First-principles data

Calculations on the transition state of the gas-phase ligand exchange WHBr4 + BH3 → WH2Br3 + BH2Br (doublet path, step 2 of 2) with ωB97X-V yield a W-Br internuclear distance for the bond broken in going from reactants to products of 2.74 Å, a Mayer bond order of the W–Br bond broken in the reaction of 0.45, a B-H internuclear distance for the bond broken in going from reactants to products of 1.72 Å, a Mayer bond order of the B–H bond broken in the reaction of 0.21, a d(W–H) for the bond formed by the reaction of 1.70 Å and a tungsten-hydrogen bond order from Mayer analysis for the bond that the reaction forms of 0.72.
Calculations on the reactant complex of the gas-phase insertion WBr5 + SiF2 → W(SiBrF2)Br4 (doublet) with ωB97X-D3(BJ) yield a W-Br internuclear distance for the bond broken in going from reactants to products of 2.58 Å, a Mayer bond order of the W–Br bond broken in the reaction of 0.69, a d(W–Si) for the bond formed by the reaction of 3.35 Å, a tungsten-silicon bond order from Mayer analysis for the bond that the reaction forms of 0.03, a d(Si–Br) for the bond formed by the reaction of 2.65 Å and a silicon-bromine bond order from Mayer analysis for the bond that the reaction forms of 0.49.
Calculations on the transition state of the gas-phase ligand exchange WBr5 + BCl3 → WBr4Cl + BBrCl2 (doublet path, step 2 of 2) with ωB97X-D3(BJ) yield a W-Br internuclear distance for the bond broken in going from reactants to products of 2.77 Å, a Mayer bond order of the W–Br bond broken in the reaction of 0.39, a B-Cl internuclear distance for the bond broken in going from reactants to products of 2.63 Å, a Mayer bond order of the B–Cl bond broken in the reaction of 0.20, a d(W–Cl) for the bond formed by the reaction of 2.36 Å and a tungsten-chlorine bond order from Mayer analysis for the bond that the reaction forms of 0.91.
With ωB97X-D3(BJ), we obtain for the protolytic elimination of HBr from WBr5 + N2H4 to form W(NH2NH)Br4 in the gas phase a length of the reacting W–Br bond in the first reactant of 2.39 Å, a Mayer bond index for the W-Br bond that reacts in the first reactant of 1.20, a Hirshfeld partial charge on the W atom of the first reactant of 0.39 e, a r(H-N) for the reacting bond of reactant 2 of 1.02 Å and a BO_Mayer(H–N) of the reacting bond in reactant 2 of 0.99.